Q: What does r2SCAN give for tetragonal TiMn2Rh (P4mm, #99)?
A: The volume is 14.7 Å³ per atom.

Q: What does r2SCAN give for trigonal Sc4NbB4O3 (P-3m1, #164)?
A: The bulk modulus is 209 GPa.

Task: estimate the r2SCAN result for monoclinic LaYCrO6 (P2/c, #13).
Answer: net magnetic moment 0.00 μB per atom

Task: estimate the r²SCAN+rVV10 result for monoclinic CuMgGe3N5 (P2_1/c, #14).
Answer: density 5.23 g/cm³, energy above competing phases 39 meV/atom and cohesive energy 4.59 eV/atom